Hf9Os3PtSi (P63/mmc) | r2SCAN | heat of formation: -0.61 eV/atom
WSmBa$_{2}$O$_{6}$ (Fm$\bar{3}$m) | PBE | heat of formation: -2.79 eV/atom
ordered Sr$_{0.5}$Ca$_{0.5}$ (Fd$\bar{3}$m) | r2SCAN | heat of formation: 0.03 eV/atom
ScRbS$_{2}$ (R$\bar{3}$m) | PBE | heat of formation: -1.73 eV/atom
Sr$_{2}$PCl (C2/m) | r2SCAN | heat of formation: -1.96 eV/atom
BaGa2Se4 (I422) | r2SCAN | heat of formation: -1.28 eV/atom
V$_{2}$SiO$_{4}$ (Fd$\bar{3}$m) | r²SCAN+U | heat of formation: -2.61 eV/atom
ZnSr (Cmcm) | r2SCAN | heat of formation: -0.20 eV/atom
In2IBr (P4/mmm) | PBE | heat of formation: -0.56 eV/atom
BaSr$_{2}$O$_{4}$ (Immm) | r2SCAN | heat of formation: -2.52 eV/atom
Sn$_{4}$BaK$_{2}$ (I4$_{1}$md) | PBE | heat of formation: -0.31 eV/atom
Co$_{2}$Cs$_{2}$O$_{5}$ (P$\bar{3}$c1) | r2SCAN | heat of formation: -1.31 eV/atom